Q: What does rev-vdW-DF2 give for the band of the antisymmetric Ti-N stretch of N bonded to two C, Ru and Ti (mixed with the skeletal bend at N bonded to two C, Ru and Ti; one mode per cell) at the reacting site after the step Ti(NMe2)4 → Ti(NMe2)3* + NMe2* on clean Ru(0001) (1.0 nm² cell) (remark: such values missed their lab check in r2SCAN+rVV10; the product may have lower forms)?
A: The harmonic normal-mode frequency is 527 cm-1.

Task: estimate the r2SCAN + T-matrix and Boltzmann transport result for the Cr(Sn) defect in rutile tin(IV) oxide (P4₂/mnm) (neutral, 2 unpaired electrons, 1e20 defects/cm³, averaged over directions) (remark: this method missed its lab check; leaves out scattering by the defect's spin or reorientation).
Answer: κ_lat(200 K) 60.3 W/m-K, κ_lat(400 K) 28.9 W/m-K and κ_lat(600 K) 19.0 W/m-K

Q: What does ωB97M-V with measured sublimation enthalpies and rev-vdW-DF2's formation energy of the solid give for CoH(PF₃)₄(g) + Si₂Cl₆(g) + 5/2 H₂(g) → CoSi₂(s) + 4 PF₃(g) + 6 HCl(g) (remark: this method missed its lab check)?
A: The ΔHr at 298 K is 3.77 eV.

Task: estimate the r2SCAN with semicore states result for an In atom (bonded to 5 O at 2.06 to 2.29 Å) in amorphous In-Zn-O with In:Zn = 5:1 (defect-free, quenched sample 4) (remark: such values missed their lab check, which had only other elements; a learned potential made the glass).
Answer: QCC C_Q for In-115 -229 MHz

Q: What does rev-vdW-DF2//r2SCAN+rVV10 give for the reaction H(g) → H(surface) on initially bare Si0.5Ge0.5(100), with buckled dimers (p(2×2)), after adsorbing 6.5 H per nm² (1.23 nm² cell) (remark: r2SCAN+rVV10 missed its lab check on metals; one random arrangement of the alloy)?
A: The cumulative average reaction energy up to this coverage, starting from zero is -3.10 eV.

Task: estimate the RPBE on rescaled r2SCAN geometries result for a free-standing 0.62 nm thick (010) film of orthorhombic TiSi₂ (titanium disilicide) (Fddd) (with a the shortest axis and c the longest, 9 atomic layers, both faces Si-terminated and cut 0.72 Å above the next Ti layer, with 4.9 F atoms/nm² adsorbed in an ordered layer on the top face, 300 K, current along [100]) (remark: not checked against measurements).
Answer: G_ball/W 2.21 G₀/nm, conductance per unit cross-section in the ballistic limit 0.275 ×10¹⁵ S/m², specific ballistic conductance (G/A) divided by its bulk value 0.415, conductivity ratio σ/σ_bulk assuming equal, constant relaxation times 0.183 and ballistic conductance ratio G/G_clean (same crystallographic direction) 0.555

Task: estimate the harmonic transition-state theory on RPBE//rev-vdW-DF2 result for Co(CO)₂(NO)* dissociation into Co(CO)(NO)* and CO* on Co(0001) (remark: a ligand is bound by another atom than usual).
Answer: log10(kf/s⁻¹) at 200 °C 8.4, log10(kf/s⁻¹) at 300 °C 9.2 and log10(kf/s⁻¹) at 400 °C 9.7

Task: estimate the DFT-r2SCAN result for He migration by the interstitial mechanism in RuO2 (P42/mnm) (at the highest saddle for diffusion in three dimensions, He next to 4 O and 3 Ru) (remark: run without spin, though r2SCAN would give the crystal moments; rough, from a coarse k-mesh).
Answer: trace of the relaxation volume tensor 5.0 Å^3

Task: estimate the rev-vdW-DF2//r2SCAN+rVV10 result for initially bare monoclinic ZrO2(-111), after adsorbing 3.0 HCl per nm² (1.33 nm² cell) (remark: a rebuilt layer, which a real surface needn't reach).
Answer: vacuum level offset between the modified and unmodified surfaces (modified minus unmodified), referenced to the bulk-like region of the slab 0.32 eV

Task: estimate the HSE06 on r2SCAN geometries result for an O atom (bonded to 4 In and 1 Zn; to 3 In and 1 Zn without the defect; 3.89 Å from the defect) at an O vacancy with one H 2.2 Å away (charge -1; as H on metal; the missing O was bonded to 2 In and 1 Zn; the metals nearest to the vacant site are In at 1.6 Å, In at 1.8 Å, Zn at 2.3 Å, In at 3.2 Å and In at 3.3 Å) in amorphous In-Zn-O with In:Zn = 1:1 (remark: such values missed their lab check; a learned potential made the glass; the structure isn't a minimum in HSE06; it may ionize in a larger cell; metals trap two of the electrons, and in HSE06 such forms are almost never as stable as charge +1; the sign means little, as η is near 1).
Answer: ¹⁷O NMR quadrupolar coupling parameter C_Q 1.35 MHz

Task: estimate the DD-RSH-CAM result for the Ga(Ge) defect in triclinic ordered GeSe₀.₂₅S₀.₇₅ (P1̄) (an ordered alloy, on the 2i site with 3 S neighbours at a mean 2.44 Å) (remark: a charge may not be stable; this method missed its lab check on levels).
Answer: ZPL position for electron capture by a center of charge 0 1.00 eV, Franck–Condon shift for electron capture at charge 0 0.39 eV, average phonon energy ⟨ħω⟩ for electron trapping at a defect of charge 0 26 meV, lower limit of the Huang-Rhys parameter for electron capture at q = 0 14.8, configuration-coordinate crossing-point barrier for electron capture by the 0 charge state 0.24 eV and PL peak position for radiative electron capture by the 0 charge state 0.61 eV

Q: What does rev-vdW-DF2 give for an ordered monolayer of the thiol C8H18S (R-SH → RS* + ½ H2, R = octyl) on bare Al(111) (4.84 molecules per nm², 1 per cell) (remark: this kind of calculation missed its lab check; such changes were mostly too negative; a thicker slab binds a little more weakly)?
A: The work function shift relative to the uncoated surface is -0.86 eV.

Task: estimate the r2SCAN-D4//ωB97X-D3(BJ) result for the reactant complex of the gas-phase protolysis Ti(CH3CH(CH3)O)4 + N2H4 → Ti(CH3CH(CH3)O)3(NH2NH) + CH3CH(CH3)OH (singlet) (remark: not checked against measurements).
Answer: enthalpy relative to the separated reactants at 298 K -58.7 kJ mol⁻¹

Task: estimate the HSE06 ΔSCF result for an O atom (bonded to 1 Al at 1.86 Å and 2 In at 2.02 to 2.15 Å; 4.6 Å from the defect's centre; 0.6 Å into the amorphous In3GaZn2O8 from the interface) at an O vacancy (charge 0; 1.2 Å into the amorphous Al2O3 from the interface) in a stack of amorphous Al₂O₃ on an amorphous In₃GaZn₂O₈ substrate (remark: atoms' shifts narrowly missed their lab check; one small model of the interface).
Answer: defect-induced shift in the O 1s binding energy of the same atom -0.02 eV

Q: What does rev-vdW-DF2 give for Al(Me-amd)(C2H5) adsorbed on Al/Cu-terminated η2-CuAl(001) (axes b < c < a) (Me-amd: N,N'-dimethylacetamidinate)?
A: The longest Al-N bond length in the adsorbate is 1.97 angstrom and the longest C-N bond length in the adsorbate is 1.55 angstrom.

Q: What does RPBE ΔSCF on r2SCAN+rVV10 geometries give for a C atom (in C10H8Mg; bonded to H and 2 C, and to Ta of the surface; one of 2 alike) of reacted MgCp2 (split into C10H8Mg (on Ta) and 2 × H (on Ta)) on bare Ta(110) (coverage 0.81 per nm²) (remark: not checked against measurements; other products may be lower)?
A: The core-level C 1s binding-energy shift (relative to C bonded to H, 2 C and Mg in gaseous MgCp2, after adding the adsorbate-free surface's work function) is -1.32 eV.

Q: What does harmonic transition-state theory on r2SCAN+rVV10//rev-vdW-DF2 give for (CH₃)₂NNH₂* dissociation into N(CH₃)₂* and NH₂* on Rh(111) with 9.9 preadsorbed CO per nm² (1.01 nm² cell) (remark: the same calculation in rev-vdW-DF2 missed its lab check on clean surfaces' barriers; the surface itself rearranges; the energy of spin polarization is rev-vdW-DF2's; the layer rearranges into a higher form than its reference, and a lower one may exist; any barrier to entering the layer is left out; the saddle is mainly another motion than the bond's breaking; the slab's lower magnetic state isn't used; may be too fast, as any rise to the separated fragments isn't counted)?
A: The log10(sr) at 300 °C, with sr the reactive sticking coefficient without blocking by the layer is -2.7.

Task: estimate the B2GP-PLYP-D3(BJ)//ωB97X-D3(BJ) result for the gas-phase dissociation SbCl3(SMe2) → SbCl2(SMe2) + Cl (remark: not checked against measurements).
Answer: BDE(0 K) 3.39 eV

Q: What does r2SCAN ΔSCF give for the nearest metal to an H on metal at an O vacancy holding one H (charge -1; with two electrons trapped on metals) in a-InGaZnO (In:Ga:Zn = 3:2:1) (remark: not checked against measurements; a learned potential made the glass; without the cell's charged background, about 0.2 eV higher per unit of positive charge; most sites may ionize in a larger cell; some sites include a lasting rearrangement of the glass; most sites are probably less stable than at charge +1)?
A: The site-averaged Ga 2p CLS (15 Ga sites, site BE minus mean Ga BE in the defect-free film) is -0.06 eV, the minimum Ga 2p core-level shift (CLS) across 15 Ga sites, referenced to the mean Ga binding energy in the defect-free film is -0.46 eV, the shift in Ga 2p core-electron binding energy (ΔCEBE) from the Ga average of the film without defects, maximum of 15 gallium sites is 0.61 eV, the mean core-level binding-energy shift ΔEB of Ga 2p (7 sites bonded to 3 O and 1 H, zero at the Ga average of the defect-free film) is 0.04 eV, the mean core-level binding-energy shift ΔEB of Ga 2p (8 sites bonded to 4 O and 1 H, zero at the Ga average of the defect-free film) is -0.14 eV and the site-averaged In 3d CLS (12 In sites, site BE minus mean In BE in the defect-free film) is -0.12 eV.

Q: What does r2SCAN on PBEsol geometries give for randomly placed S atoms on Al sites in tetragonal CuAl₂ (copper dialuminide) (I4/mcm) (6.2 per 100 lattice sites, or 9% of the Al sites) (remark: many defects may have changed form on relaxing)?
A: The DOS at EF is 0.28 states/(eV atom).

Q: What does DD-PBE0 on HSE06 geometries give for Si on Al's site next to Zn on Al's site in α-Al2O3 (R-3c) (charge -1, spin 1/2, about C1 symmetry, nucleus: Si with 3 O at 1.68 to 1.74 Å, part of the defect and with the most spin) (remark: this charge is never the stable one)?
A: The local spin population from Voronoi analysis is 0.517 electrons.

Task: estimate the transition-state theory on r2SCAN+rVV10 result for a single Mg atom adsorbed on monolayer hexagonal BN (remark: this method missed its lab check on barriers; a barrier under about 0.01 eV isn't resolved; the prefactor is assumed, and may be tenfold off; only a scale, as the barrier is under 3 kT).
Answer: rate constant k_hop(25 °C) per path, easiest direction 6.2e+12 s⁻¹, rate constant k_hop(100 °C) per path, easiest direction 7.8e+12 s⁻¹, rate constant k_hop(250 °C) per path, easiest direction 1.1e+13 s⁻¹ and rate constant k_hop(400 °C) per path, easiest direction 1.4e+13 s⁻¹

Q: What does r2SCAN molecular dynamics give for one impact of a neutral 50 eV Xe atom on clean Si(100)-p(2×2) with buckled dimers (incident along the normal, aimed at a point 0.1 Å from the highest Si atom, on a line that passes 0.10 Å from Si at the top and 1.82 Å from Si 1.4 Å below the top, slab at 0 K, depths below the host's highest atom, negative above it) (remark: one trajectory, not a mean)?
A: The change in potential energy ΔU at t = 42.3 fs is 6.07 eV, the change in potential energy ΔU at t = 54 fs is 7.99 eV, the change in potential energy ΔU at t = 111.3 fs is 27.21 eV, the change in potential energy ΔU at t = 228.4 fs is 31.75 eV, the change in potential energy ΔU at t = 354.4 fs is 27.93 eV and the change in potential energy ΔU at t = 522.4 fs is 23.43 eV.

Q: What does PBE0-D3(BJ)/SMD//B3LYP-D4 give for the cleavage of the Si–Cl bond in SiH₃-Cl by aqueous HF (3 further explicit waters, etchant at 1 mol/L, associative path) (remark: this method missed its lab check)?
A: The Gibbs free energy barrier at 25 °C (largest rise from the reactants or any preceding minimum) is 26.8 kJ mol⁻¹ and the log10 k (Eyring, per bond, k in s⁻¹, 25 °C, 1 M etchant) is 8.1.

Task: estimate the r2SCAN on r2SCAN+rVV10 geometries result for a freestanding (010)-oriented HfO₂ thin film 6 cation layers thick, cut from the ferroelectric orthorhombic Pca2_1 phase (polar axis c, 2×1 cell, bare, doped with 1 Al for Hf and 1 interstitial H per 53 Å² cell, dopants in the middle layers) (remark: not checked against measurements).
Answer: Al solution energy with α-Al2O3 and H₂O as reactants and monoclinic HfO₂ as product 0.336 eV per Al

Q: What does HISS give for H interstitial in amorphous In-Si-O (In:Si = 5:1) (155-atom sample no. 4, Fermi level at the conduction band minimum, against ½H2) (remark: a learned potential made the glass; the activation energy is too high, to judge by measurements on In-Ga-Zn oxides)?
A: The ΔEf(min) + ΔEm(long-range) for charge state +1 is 0.53 eV.

Task: estimate the PBE0-D3(BJ) on a saddle from the learned potential OrbMol-v2 result for the gas-phase ligand exchange Mo(CH2CHCH2)4 + AlH3 → MoH(CH2CHCH2)3 + AlH2(CH2CHCH2) (remark: not checked against measurements; DFT didn't confirm this saddle).
Answer: electronic energy of the transition structure in step 2 of the 2-step singlet mechanism referenced to the isolated reactants -52.5 kJ mol⁻¹

Q: What does HSE06 at r2SCAN's lattice give for N on O's site next to interstitial H in α-SnO (P4/nmm) (charge 0, C1 but nearly Cs symmetry, local vibrational mode: the highest of 4, mainly a stretch of N-H)?
A: The mode frequency (harmonic) is 3367 cm-1.

Q: What does r2SCAN ΔSCF on r2SCAN+rVV10 geometries give for a surface Ti atom (bonded to 5 O, and to Cl of the adsorbate; 0.8 Å below the adsorbate-free surface's top heavy atom; one of 3 alike) beside intact adsorbed TiCl4 on bare anatase-phase TiO₂ (101) substrate (coverage 0.86 per nm²) (remark: its lab check passed, but had no case like this; less sure, as electrons probably drifted into a level that the hole pulls down; less sure for a transition metal in a compound)?
A: The Ti 2p3/2 chemical shift referenced to the substrate's own Ti 2p3/2 line is -0.03 eV and the final-state component of the Ti 2p3/2 CLS (referenced to the substrate line) is -0.05 eV.

Q: What does harmonic transition-state theory on r2SCAN+rVV10//rev-vdW-DF2 give for SiHCl₃(a) → SiCl₃(a) + H(a) on Si-terminated NbSi₂(101̄2) predosed to a coverage of 16.3 F atoms/nm² (1.53 nm² cell) (remark: the same calculation in rev-vdW-DF2 missed its lab check on clean surfaces' barriers; the surface itself rearranges; the layer has a lower arrangement that the search missed; the barrier may be too high, as the path starts above the reactants' lowest state; the layer rearranges into a higher form than its reference, and a lower one may exist; may include a further rebuilding of the surface; may be too fast, as any rise to the separated fragments isn't counted)?
A: The log10(kf/s⁻¹) at 200 °C is -24.7, the log10(kf/s⁻¹) at 300 °C is -18.3 and the log10(kf/s⁻¹) at 400 °C is -13.9.

Q: What does rev-vdW-DF2 give for an ordered monolayer of the phosphonic acid C7H9O3P (R-PO(OH)2 → RPO3H* + H*, R = benzyl, H* on a surface anion) on unfunctionalized AlN(101̄0) (3.24 molecules per nm², 1 per cell) (remark: this kind of calculation missed its lab check; such tilts were far too large; protons moved, so the layer isn't quite the equation's product)?
A: The tilt angle of the tails relative to the surface normal is 63 deg.

Task: estimate the r2SCAN with HSE06 band edges result for the Moᵢ defect in cubic ordered In₀.₂₅Al₀.₇₅P (P4̄3m) (an ordered alloy) (remark: a lower state may be missing; a further charge may be stable).
Answer: lowest stable charge state 0.00 e